transition-state theory on PBE0-D3(BJ) predicts that the gas-phase reaction VO(OtBu)3 → VO(OH)(OtBu)2 + Me2C=CH2 (remark: not checked against measurements) has a lg(k∞/s⁻¹) at T = 200 °C of -9.9, a lg(k∞/s⁻¹) at T = 300 °C of -5.6 and a lg(k∞/s⁻¹) at T = 400 °C of -2.6.